Computed values

r2SCAN meta-GGA gives Ti4Rh15Sn (P4/mmm, No. 123) a shortest Ti–Rh bond length of 2.66 angstrom, a Rh–Rh nearest-neighbor distance of 2.68 angstrom and a shortest Rh–Sn bond length of 2.72 angstrom. r2SCAN meta-GGA gives Zr3RuIr2 (Cmmm, No. 65) a shortest Zr–Ir bond length of 2.84 angstrom and a shortest Zr–Ru bond length of 2.84 angstrom. r2SCAN meta-GGA gives ScIrGa2 (P21/m, No. 11) a shortest Ir–Ga bond length of 2.54 angstrom and a shortest Sc–Ir bond length of 2.76 angstrom. r2SCAN meta-GGA gives Hf2CrB2 (P4/mbm, No. 127) a B–B nearest-neighbor distance of 1.86 angstrom, a shortest Hf–B bond length of 2.49 angstrom and a shortest Cr–B bond length of 2.50 angstrom. r2SCAN meta-GGA gives Sc4GaSe2S (P2/m, No. 10) a shortest Sc–Ga bond length of 2.64 angstrom, a shortest Sc–S bond length of 2.65 angstrom and a shortest Sc–Se bond length of 2.75 angstrom. r2SCAN meta-GGA gives CoRh4Ir4 (I4/mmm, No. 139) a shortest Co–Rh bond length of 2.65 angstrom and an Ir–Ir nearest-neighbor distance of 2.66 angstrom. r2SCAN meta-GGA predicts that MnRu6Si5 (Cmmm) has a shortest Ru–Si bond length of 2.48 angstrom and a shortest Mn–Ru bond length of 2.56 angstrom. r2SCAN+rVV10 gives Ba3As2S8 (R-3m) a shortest As–S bond length of 2.14 angstrom and a shortest Ba–S bond length of 3.04 angstrom. r2SCAN+rVV10 gives CsRbP3 (Fmmm, No. 69) a P–P nearest-neighbor distance of 2.15 angstrom, a shortest Rb–P bond length of 3.46 angstrom and a shortest Cs–P bond length of 3.71 angstrom. r2SCAN meta-GGA gives Mg2Rh5B3 (P4/mbm) a shortest Rh–B bond length of 2.16 angstrom and a shortest Mg–B bond length of 2.51 angstrom. r2SCAN meta-GGA gives LaY3Mg (C2/m) a shortest Y–Mg bond length of 3.27 angstrom, a shortest La–Mg bond length of 3.44 angstrom and an Y–Y nearest-neighbor distance of 3.56 angstrom. r2SCAN+rVV10 predicts that MnTa3Te8 (R3m, No. 160) has a shortest Mn–Te bond length of 2.68 angstrom and a shortest Ta–Te bond length of 2.80 angstrom. r2SCAN+U gives Ba2CuMgCr2F14 (C2/c, No. 15) a shortest Cr–F bond length of 1.89 angstrom, a shortest Cu–F bond length of 1.91 angstrom, a shortest Mg–F bond length of 2.07 angstrom and a shortest Ba–F bond length of 2.64 angstrom. r2SCAN meta-GGA gives ScZrPdPt (F-43m, No. 216) a shortest Sc–Pd bond length of 2.87 angstrom, a shortest Sc–Pt bond length of 2.87 angstrom and a shortest Zr–Pd bond length of 2.87 angstrom. r2SCAN meta-GGA gives Na4NpO4(OH)3·2H2O (P-1, No. 2) a shortest O–H bond length of 0.97 angstrom, a shortest Np–O bond length of 1.89 angstrom and a shortest Na–O bond length of 2.31 angstrom. r2SCAN+U gives K2AgPuCl8 (P-1) a shortest Ag–Cl bond length of 2.39 angstrom, a shortest Pu–Cl bond length of 2.57 angstrom and a shortest K–Cl bond length of 3.05 angstrom. r2SCAN+rVV10 predicts that KPb2InBr6 (R3, No. 146) has a shortest Pb–Br bond length of 2.98 angstrom, a shortest K–Br bond length of 3.25 angstrom and a shortest In–Br bond length of 3.31 angstrom. r2SCAN+U gives CuCoF5 (Immm, No. 71) a shortest Co–F bond length of 1.77 angstrom and a shortest Cu–F bond length of 1.79 angstrom. r2SCAN meta-GGA gives Mg2Rh2P (P4/mbm) a shortest Rh–P bond length of 2.28 angstrom and a shortest Mg–Rh bond length of 2.64 angstrom. r2SCAN+rVV10 predicts that Na5BaTaP4 (Cc, No. 9) has a shortest Ta–P bond length of 2.38 angstrom, a shortest Na–P bond length of 2.83 angstrom and a shortest Ba–P bond length of 3.09 angstrom. r2SCAN meta-GGA predicts that TaMoCo4 (F-43m, No. 216) has a Co–Co nearest-neighbor distance of 2.37 angstrom, a shortest Ta–Co bond length of 2.78 angstrom and a shortest Mo–Co bond length of 2.79 angstrom. r2SCAN+rVV10 gives C4H11NO6P2 (P-1) a shortest H–O bond length of 1.02 angstrom, a shortest H–N bond length of 1.03 angstrom, a shortest C–H bond length of 1.09 angstrom, a shortest C–N bond length of 1.50 angstrom and a shortest P–O bond length of 1.50 angstrom. r2SCAN meta-GGA gives Cr5P3 (P63/mcm, No. 193) a shortest Cr–P bond length of 2.30 angstrom. r2SCAN meta-GGA predicts that BaLaON (Pmc21, No. 26) has a shortest La–N bond length of 2.32 angstrom, a shortest La–O bond length of 2.45 angstrom and a shortest Ba–N bond length of 2.63 angstrom. r2SCAN+rVV10 gives Rb2HgI4 (P21/m, No. 11) a shortest Hg–I bond length of 2.80 angstrom and a shortest Rb–I bond length of 3.65 angstrom. r2SCAN meta-GGA predicts that In2SnO5 (Pnma, No. 62) has a shortest Sn–O bond length of 1.93 angstrom and a shortest In–O bond length of 2.08 angstrom. r2SCAN meta-GGA predicts that Sr2GeO4 (P21/m) has a shortest Ge–O bond length of 1.75 angstrom and a shortest Sr–O bond length of 2.47 angstrom. r2SCAN meta-GGA predicts that PdInGa5 (P4/mmm, No. 123) has a shortest Pd–Ga bond length of 2.59 angstrom and a shortest In–Ga bond length of 2.91 angstrom. r2SCAN meta-GGA predicts that TlTaV2O8 (Pnma) has a shortest V–O bond length of 1.61 angstrom, a shortest Ta–O bond length of 1.96 angstrom and a shortest Tl–O bond length of 2.67 angstrom. r2SCAN meta-GGA predicts that Fe3RhAs4 (Pm) has a shortest Fe–As bond length of 2.35 angstrom and a shortest Rh–As bond length of 2.44 angstrom. r2SCAN meta-GGA gives CaHf2F11 (Ibam) a shortest Hf–F bond length of 2.01 angstrom and a shortest Ca–F bond length of 2.34 angstrom. r2SCAN meta-GGA predicts that Ca2Ni3AlGe4 (P-4m2, No. 115) has a shortest Ni–Ge bond length of 2.36 angstrom, a shortest Al–Ge bond length of 2.52 angstrom and a shortest Ca–Ge bond length of 3.08 angstrom.